Task: estimate the r²SCAN molecular dynamics result for the recoil ejection of HfF from the surface of hydroxylated monoclinic HfO₂(1̄11) surface carrying 2.3 terminal and 2.3 bridging OH per nm², modified by F substitution of OH at 3.1 per nm² (one trajectory at a recoil energy of 22.49 eV, collective outward-normal kick to HfF including bridging ligands, 6 Hf-O and 1 F-Hf surface bonds, Hf 2.66 Å below the highest atom, 1.31 nm² cell, 0 K) (remark: may be off, as the trajectory didn't conserve energy well).
Answer: ΔPE at 259.3 fs 16.10 eV

Q: What does r²SCAN molecular dynamics give for the recoil ejection of Si from the surface of CH₃-functionalized amorphous SiO₂ (4.1 Si-CH₃ per nm²) (Si sitting 5.60 Å below the top atom, 4-fold coordinated to substrate O, one run after a 28.22 eV kick straight out along the normal, lateral cell area 1.45 nm², 0 K) (remark: a learned potential made the glass)?
A: The ΔPE at 38.49 fs is 20.20 eV, the ΔPE at 47.49 fs is 21.57 eV, the ΔPE at 57.99 fs is 22.79 eV, the ΔPE at 71.49 fs is 23.83 eV, the ΔPE at 86.49 fs is 24.32 eV and the ΔPE at 101.49 fs is 23.93 eV.